With PBEsol, we obtain for Pt2GeSi (010) [No. 11] (3.6 Å film) a ⟨dNN⟩ of 2.427 angstrom, a distance between the top and bottom atomic planes of the slab of 2.991 angstrom and a minimum interatomic distance of 2.392 angstrom.
Calculations on PtGa4 (110) [No. 68] (5.0 Å film) with PBEsol yield a ⟨dNN⟩ of 2.565 angstrom, a distance between the top and bottom atomic planes of the slab of 3.777 angstrom and a minimum interatomic distance of 2.526 angstrom.
Calculations on V2TaMoC4 (010) [No. 12] (7.5 Å film) with PBEsol yield a ⟨dNN⟩ of 2.046 angstrom, a distance between the top and bottom atomic planes of the slab of 6.145 angstrom and a minimum interatomic distance of 1.923 angstrom.
Calculations on GaAlN2 (11-20) [No. 156] (9.5 Å film) with PBE yield a ⟨dNN⟩ of 1.875 angstrom, a distance between the top and bottom atomic planes of the slab of 8.056 angstrom and a minimum interatomic distance of 1.803 angstrom.
With PBE+D3(BJ), we obtain for an atomically thin sheet of BiSbS2I2 [No. 26] (2 layers) a ⟨dNN⟩ of 2.760 angstrom, a distance between the outermost atomic planes of 21.59 angstrom and an average interlayer spacing of 10.10 angstrom.
With PBE, we obtain for InCu3O2 (100) [No. 3] (9.1 Å film) a ⟨dNN⟩ of 1.929 angstrom, a distance between the top and bottom atomic planes of the slab of 7.542 angstrom and a minimum interatomic distance of 1.819 angstrom.
Calculations on rock-salt ZnO (110) (4.5 Å film) with PBEsol yield a ⟨dNN⟩ of 2.080 angstrom, a distance between the top and bottom atomic planes of the slab of 2.880 angstrom and a minimum interatomic distance of 2.076 angstrom.
Calculations on a sheet of WSTe [R3m] (1 layer) with PBE+D3(BJ) yield a ⟨dNN⟩ of 2.526 angstrom, a distance between the outermost atomic planes of 3.408 angstrom and a length of lattice vector a of 3.329 angstrom.
Calculations on the (11-20) surface of HfTaN2 [P-6m2] (4.5 Å film) with r²SCAN yield a ⟨dNN⟩ of 2.039 angstrom, a distance between the top and bottom atomic planes of the slab of 2.961 angstrom and a minimum interatomic distance of 1.972 angstrom.
Calculations on B2 WMo (110) (9.0 Å film) with PBE yield a ⟨dNN⟩ of 2.679 angstrom, a distance between the top and bottom atomic planes of the slab of 6.630 angstrom and a minimum interatomic distance of 2.663 angstrom.
Calculations on the (100) surface of Sc4AlN5 [C2/m] (13.6 Å film) with PBE yield a ⟨dNN⟩ of 2.096 angstrom, a distance between the top and bottom atomic planes of the slab of 12.29 angstrom and a minimum interatomic distance of 1.882 angstrom.
Calculations on TiNbO4 (100) [No. 65] (13.2 Å film) with r²SCAN yield a ⟨dNN⟩ of 1.913 angstrom, a distance between the top and bottom atomic planes of the slab of 12.85 angstrom and a minimum interatomic distance of 1.816 angstrom.
With PBEsol, we obtain for Zr2VN3 (10-10) [No. 164] (5.4 Å film) (remark: doubtful) a ⟨dNN⟩ of 2.012 angstrom, a distance between the top and bottom atomic planes of the slab of 4.180 angstrom and a minimum interatomic distance of 1.850 angstrom.
Calculations on a sheet of GeSSe [P3m1] (1 layer) with r²SCAN+D3(BJ) yield a ⟨dNN⟩ of 2.465 angstrom, a distance between the outermost atomic planes of 2.869 angstrom and a length of lattice vector a of 3.500 angstrom.
Calculations on RhCu2 (001) [No. 139] (16.4 Å film) with PBE yield a ⟨dNN⟩ of 2.583 angstrom, a distance between the top and bottom atomic planes of the slab of 14.46 angstrom and a minimum interatomic distance of 2.549 angstrom.
With PBEsol, we obtain for InAlCTe (11-20) [No. 160] (5.8 Å film) a ⟨dNN⟩ of 2.159 angstrom, a distance between the top and bottom atomic planes of the slab of 4.511 angstrom and a minimum interatomic distance of 1.890 angstrom.
With PBE, we obtain for AgAl (001) [No. 141] (6.3 Å film) a ⟨dNN⟩ of 2.857 angstrom, a distance between the top and bottom atomic planes of the slab of 4.122 angstrom and a minimum interatomic distance of 2.857 angstrom.
With PBE, we obtain for CoFe (11-20) [No. 187] (4.9 Å film) (remark: doubtful) a ⟨dNN⟩ of 2.329 angstrom, a distance between the top and bottom atomic planes of the slab of 3.537 angstrom and a minimum interatomic distance of 2.316 angstrom.
With PBE+D3(BJ), we obtain for an atomically thin sheet of ZnCl2 [No. 137] (1 layer) a ⟨dNN⟩ of 2.290 angstrom, a distance between the outermost atomic planes of 2.787 angstrom and a length of lattice vector a of 3.635 angstrom.
Calculations on alpha-GeTe (11-20) [No. 160] (6.3 Å film) with PBE yield a ⟨dNN⟩ of 2.690 angstrom, a distance between the top and bottom atomic planes of the slab of 4.078 angstrom and a minimum interatomic distance of 2.573 angstrom.
Calculations on Rh2GeSi (100) [No. 31] (6.4 Å film) with PBE yield a ⟨dNN⟩ of 2.379 angstrom, a distance between the top and bottom atomic planes of the slab of 4.793 angstrom and a minimum interatomic distance of 2.342 angstrom.
Calculations on the (001) surface of C54 TiSi2 [Fddd] (10.6 Å film) with PBEsol yield a ⟨dNN⟩ of 2.509 angstrom, a distance between the top and bottom atomic planes of the slab of 8.517 angstrom and a minimum interatomic distance of 2.485 angstrom.
Calculations on Y2Re2AlSb (010) [No. 38] (4.2 Å film) with PBEsol yield a ⟨dNN⟩ of 2.668 angstrom, a distance between the top and bottom atomic planes of the slab of 3.954 angstrom and a minimum interatomic distance of 2.386 angstrom.
With r²SCAN+D3(BJ), we obtain for a sheet of MoSTe [P63mc] (3 layers) a ⟨dNN⟩ of 2.518 angstrom, a distance between the outermost atomic planes of 16.54 angstrom and an average interlayer spacing of 6.598 angstrom.